Calculated properties

| Compound | System | Theory | Remark | ⁶⁷Zn NMR quadrupolar coupling parameter C_Q [MHz] |
|---|---|---|---|---|
| a-InGaZnO4 cooled at a rate of 3 × 10¹² K/s | Zn atom (bonded to 4 O; 2.82 Å from the defect) at interstitial H (charge -1; as a hydroxyl; nearest metals Zn at 2.5 Å, Ga at 2.7 Å, Ga at 2.8 Å, Zn at 2.8 Å and In at 2.9 Å) | LAK on r²SCAN geometries | such values missed their lab check; a learned potential made the glass; metals trap two of the electrons, and in HSE06 such forms are almost never as stable as charge +1 | -30.2 |
| amorphous multicomponent oxide with In, Ga and Zn cations in a mole ratio of 1:1:4 | Zn atom (bonded to 4 O; 2.55 Å from the defect) at interstitial H (charge +1; as a hydroxyl; nearest metals Zn at 2.3 Å, Zn at 2.5 Å, Zn at 2.5 Å, In at 2.6 Å and Ga at 2.7 Å) | HSE06 on r²SCAN geometries | such values missed their lab check; a learned potential made the glass; the sign means little, as η is near 1 | -15.7 |
| amorphous In-Ga-Zn oxide (In:Ga:Zn = 1:3:6) | Zn atom (bonded to 3 O; to 4 O without the defect; 1.66 Å from the defect) at an O vacancy (charge 0; the missing O was bonded to 4 Zn; nearest metals Zn at 1.6 Å, Zn at 1.7 Å, Zn at 1.8 Å, Zn at 1.9 Å and Zn at 2.7 Å) | HSE06 on r²SCAN geometries | such values missed their lab check; a learned potential made the glass | -20.2 |